Calculated properties

matlockite-type CaHCl
functional: HSE06
total magnetic moment per atom: 0.00 μB per atom

Li3Ni2Sb2 in I-42d
functional: r2SCAN
total magnetic moment per atom: 0.00 μB per atom